Computed values

* Si(100)(2×1) with two H atoms per dimer (one on each Si), etch step (*Si)2(*SiH)SiH + HCl(g) → (*Si)2SiHCl + *SiH2 (HCl breaking the Si-Si dimer bond; biaxially strained by +2%), 1.23 nm² cell: r2SCAN+rVV10 (remark: not checked against measurements) ΔE_ads prior to reaction (< 0 when bound) -0.14 eV, reaction energy from separated reactants to product -1.00 eV
* amorphous SiO2 with 1.4 free OH per nm², etch step (*O)2SiF2 + H2O(g) → (*O)SiF2(OH) + *OH (H2O breaking the Si-O back bond; once the site has reacted with 1 HF), at the Si that starts bonded to F at 1.58, F at 1.58, O at 1.59 and O at 1.60 Å, whose 1.60 Å bond breaks, 1.45 nm² cell: rev-vdW-DF2//r2SCAN+rVV10 (remark: not checked against measurements; one patch of a glass that a learned potential made; one site of one small amorphous model; the surface is metastable, as it has a lower form) ΔE_ads prior to reaction (< 0 when bound) -0.35 eV, reaction energy from separated reactants to product -0.05 eV, net energy change from non-interacting reactants to product at the preferred site among those tested -0.54 eV